DFT results

Compound & System & Theory & Remark & ⁶⁷Zn NMR quadrupolar coupling parameter C_Q [MHz] \\
\hline
low-density amorphous InGaZnO$_{4}$ (5.24 g/cm³) & Zn atom (bonded to 3 O at 1.86 to 1.91 Å), undefected host, quenched structure no. 8 & LAK on r2SCAN geometries & such values missed their lab check; a learned potential made the glass & 55.0 \\